{"formula": "Cu2PdHf2", "sg": "P4/mbm", "case": "(100) surface, thickness t = 10.2 Å", "xc": "GGA-PBEsol", "surface energy σ [J m-2]": 2.04}
{"formula": "AlCoIrMg", "sg": "F-43m", "case": "(110) surface, thickness t = 16.8 Å", "xc": "PBEsol+DMFT", "calculated bandgap [eV]": 0.00}
{"formula": "HgCu2SiSSe3", "sg": "Cm", "case": "(010) surface, thickness t = 8.0 Å", "xc": "HISS", "calculated bandgap [eV]": 2.39}
{"formula": "IrTi3", "sg": "Fm-3m", "case": "neutral vacancy on the Ir sublattice, 32-atom host supercell", "xc": "r²SCAN", "DOS within ~0.4 eV of E_F [states/eV per atom]": 1.243}
{"formula": "ZrIn2Se3", "sg": "P21/m", "case": "Sb incorporated on the Se sublattice (3-fold site), substituted fraction x = 1/12", "xc": "optB88-vdW", "calculated occupied-unoccupied gap [eV]": 0.000}
{"formula": "Zr4Zn6Al3Sn3", "sg": "Fmmm", "xc": "DFT-LDA", "remark": "doubtful: it includes the strain energy of another functional's geometry", "formation energy [eV per atom]": -0.39}
{"formula": "KZrTe2", "sg": "R3m", "case": "(11-20) surface, 8.1 Å film", "xc": "MS0", "remark": "doubtful: it includes the strain energy of another functional's geometry", "surface energy σ [J m-2]": 0.31}
{"formula": "RhLaBN", "sg": "P4/nmm", "xc": "r²SCAN", "a-axis lattice constant [Å]": 3.879, "lattice constant c [Å]": 7.476, "calculated density [g/cm^3]": 7.873, "mean NN distance [Å]": 1.911, "shortest nearest-neighbor distance [Å]": 1.462}
{"formula": "In2PdIrBa", "sg": "P4/nmm", "case": "(100) surface, thickness t = 7.0 Å", "xc": "vdW-DF2", "remark": "doubtful: it includes the strain energy of another functional's geometry", "surface energy σ [J m-2]": 0.61}
{"formula": "AgInSTe", "sg": "Cc", "xc": "GGA-PBEsol", "bulk modulus B_0 [GPa]": 52}
{"formula": "Ga2NiRhSr", "sg": "I-4m2", "case": "Cu incorporated on the Rh sublattice, substituted fraction x = 1/5", "xc": "HSE", "DOS within ~0.4 eV of E_F [states/eV per atom]": 0.356}
{"formula": "Ti5Co6Ni", "sg": "C2/m", "xc": "HSE", "DOS within ~0.4 eV of E_F [states/eV per atom]": 0.407}
{"formula": "Rh6SrGe3Si", "sg": "P-6m2", "case": "In incorporated on the Si sublattice, substituted fraction x = 1/6", "xc": "GGA-PBEsol", "substitution energy E_sub [eV]": 3.03}
{"formula": "Al14GeP10Sb5", "sg": "C2", "xc": "HSE", "calculated widest DOS gap near the Fermi level E_F [eV]": 0.848, "calculated occupied-unoccupied gap [eV]": 0.274, "maximum local spin moment [μ_B]": 0.133}
{"formula": "MnTaGe", "sg": "P-62m", "case": "(10-10) surface, thickness t = 22.2 Å", "xc": "GGA-PBEsol", "mean NN distance [Å]": 2.468, "film thickness (nucleus to nucleus) [Å]": 21.03, "shortest nearest-neighbor distance [Å]": 2.335}
{"formula": "Ta2Co2Al", "sg": "P4/mbm", "case": "(100) surface, 6.8 Å film", "xc": "r²SCAN", "calculated bandgap [eV]": 0.00}
{"formula": "V2PtSe6", "sg": "C2/m", "case": "neutral vanadium interstitial, 27-atom host supercell, chemical potentials taken from the elemental phases", "xc": "TM", "remark": "doubtful: it includes the strain energy of another functional's geometry", "E_f [eV]": -0.80}
{"formula": "In3Ag8Sr3", "sg": "C2/m", "case": "Sn incorporated on the In sublattice (next to 6 Ag and 2 In), substituted fraction x = 1/6", "xc": "GGA-PBEsol", "substitution energy E_sub [eV]": -0.07}
{"formula": "CoZrHf2", "sg": "Cmc21", "xc": "SevenNet-l3i5 (machine-learned potential)", "bulk modulus B_0 [GPa]": 114}
{"formula": "Nb3Ta5C2N2", "sg": "P3m1", "case": "neutral vacancy on the C sublattice (site 2 of 2), 48-atom host supercell", "xc": "GGA-PBEsol", "DOS within ~0.4 eV of E_F [states/eV per atom]": 0.430}
{"formula": "K3NaMo2O8", "sg": "P-3m1", "case": "N substituting for O (3-fold site), 1 in 24", "xc": "MS-PBEl", "remark": "doubtful: it includes the strain energy of another functional's geometry", "substitution energy E_sub [eV]": 5.02}
{"formula": "Zn2Ca2Sr", "sg": "P4/mbm", "case": "Mg incorporated on the Zn sublattice, substituted fraction x = 1/12", "xc": "HSE", "substitution energy E_sub [eV]": 0.42}
{"formula": "AlB2PAs2", "sg": "Imm2", "case": "neutral B on the As site, 30-atom host supercell, chemical potentials taken from the elemental phases", "xc": "WC", "remark": "doubtful: it includes the strain energy of another functional's geometry", "E_f [eV]": 2.55}
{"formula": "AlIn2NP2", "sg": "Imm2", "case": "(100) surface, thickness t = 9.4 Å", "xc": "HSEsol", "remark": "doubtful: it includes the strain energy of another functional's geometry", "surface energy σ [J m-2]": 0.60}